Task: estimate the scalar-relativistic r²SCAN result for an isolated pair of neutral Ni and Re atoms (lowest electronic state found, spin-unrestricted).
Answer: twice the total spin projection (2S_z) at 1.4 Å 5, twice the total spin projection (2S_z) at 1.5 Å 5, twice the total spin projection (2S_z) at 1.6 Å 5, twice the total spin projection (2S_z) at 1.8 Å 5 and twice the total spin projection (2S_z) at 2 Å 5

Task: estimate the r²SCAN+rVV10 result for tetragonal (P42/nmc) HfO2 with Ce on 6.25% of the cation sites, with the dopants filling adjacent cation planes in turn, normal to the polar phase's b axis (stress-free, Hf30Ce2O64 cell) (remark: this method missed its lab check; functionals disagree widely).
Answer: mean static relative permittivity at constant strain 77.2, lowest eigenvalue of the clamped static dielectric tensor 18.3, intermediate principal low-frequency dielectric constant at constant strain, ionic plus electronic 102.9 and highest principal component of the static clamped-strain permittivity 110.3